Fe2SnGe (P21212) by DFT (r2SCAN) (remark: the magnetic order is undecided) => maximum local moment m_max 2.78 Bohr magnetons, saturation magnetisation μ_0M_s 0.81 T, Fermi-level spin polarization magnitude 3 %, E(lowest non-FM order) − E(FM) 0.0 meV per magnetic atom
Ho-Ti-Sn compound HoTi3Sn (P-3) by DFT (r2SCAN) (remark: 4f moments left out; the magnetic order is undecided) => maximum local moment m_max 0.08 Bohr magnetons, saturation magnetisation μ_0M_s 0.05 T, Fermi-level spin polarization magnitude 51 %, E(lowest non-FM order) − E(FM) 1 meV per magnetic atom